Computed values

compound; space group; system; method; remark; result
Mo6PtGa; Pm-3; -; r2SCAN-L; doubtful: the average over energy may be far from the value at the Fermi level itself, and can even change the other way; D(E) averaged from about 0.4 eV below to about 0.4 eV above EF 0.716 states/eV per atom
Ti4Ir3; P-1; neutral Ti vacancy (site 5 of 5), 28-atom cell; HISS; -; D(E) averaged from about 0.4 eV below to about 0.4 eV above EF 0.484 states/eV per atom
NbNi14Zn; P4/mmm; neutral H interstitial, 32-atom cell; r2SCAN; -; "D(E) averaged from about 0.4 eV below to about 0.4 eV above EF 0.931 states/eV per atom; spin polarization P close to the Fermi level -66.01 %; total spin moment ms of the cell 13.14 μ_B; maximum local spin moment 0.997 μ_B"
ZrTi2NiSi4; Pm, #6; -; HSE06; -; D(E) averaged from about 0.4 eV below to about 0.4 eV above EF 0.378 states/eV per atom
V5P3N; P6_3/mcm, #193; -; PBEsol; -; D(E) averaged from about 0.4 eV below to about 0.4 eV above EF 0.808 states/eV per atom
Ti6NiBi2; P31m, #157; neutral Ni_i, calculated in a cell of 27 atoms; HSEsol; -; D(E) averaged from about 0.4 eV below to about 0.4 eV above EF 0.545 states/eV per atom
La2Zn4InGa3; P-4m2, #115; -; r2SCAN; -; D(E) averaged from about 0.4 eV below to about 0.4 eV above EF 0.275 states/eV per atom
YSc2; P-3m1, #164; -; HSE06; -; D(E) averaged from about 0.4 eV below to about 0.4 eV above EF 1.313 states/eV per atom